First-principles data

1. Hf1 Pb1 S3(02-21) [R3c]: r²SCAN+rVV10 surface energy 0.70 J/m2
2. CaLuHf2N4 [R-3m], (01-18) surface: r2SCAN meta-GGA surface energy 1.35 J/m2
3. Pt1 Zn4(130) [Cm]: r2SCAN meta-GGA surface energy 1.22 J/m2
4. Hf1 Ni1 Ta1(210) [P4/mbm], spin-unpolarized: r2SCAN meta-GGA surface energy 2.49 J/m2
5. half-Heusler LiAuSb(331): r2SCAN meta-GGA surface energy 0.65 J/m2
6. Ga3Si6P3N16 [P1], (010) surface: r2SCAN meta-GGA (remark: may be polar) surface energy 2.41 J/m2
7. Ge5 O12 Sn1(10-13) [P-31m]: r2SCAN meta-GGA (remark: may be polar) surface energy 1.62 J/m2
8. Ni4Ta2O9 [P-3c1], (10-12) surface: r²SCAN+U surface energy 1.21 J/m2
9. Al1 Ru1 Sc2(111) [Fm-3m]: r2SCAN meta-GGA surface energy 1.57 J/m2
10. Al1 In1 Y1(0001) [P6_3/mmc]: r2SCAN meta-GGA surface energy 1.16 J/m2
11. Ir1 K1 Sr2(0001) [R-3m]: r²SCAN+rVV10 surface energy 0.18 J/m2
12. PdCdAs [I4/mmm], (112) surface: r2SCAN meta-GGA surface energy 0.70 J/m2
13. F4 Na2 Zn1(010) [Pbam]: r2SCAN meta-GGA surface energy 0.63 J/m2
14. Ag2 O3 Pd1(10-10) [P6_3cm]: r2SCAN meta-GGA surface energy 0.77 J/m2
15. Be3 Se2 Te1(010) [Cc]: r²SCAN+rVV10 surface energy 0.60 J/m2
16. Co2 Fe1 Ti1(111) [Fm-3m]: r2SCAN meta-GGA surface energy 2.76 J/m2